DFT results

HISS gives Ru6GeSi2 (space group P-62m, #189) (on the lattice of Pd6GeSi2) (remark: doubtful: the cell isn't fully relaxed) a calculated VBM–CBM gap of 0.00 eV.
MGGAC gives vanadium monocarbide (space group Cmcm, #63) (on the lattice of VB) a calculated VBM–CBM gap of 0.00 eV. In the lab, unstrained VC (NaCl type, Fm-3m) shows a band gap of 0 eV (a metal, no gap).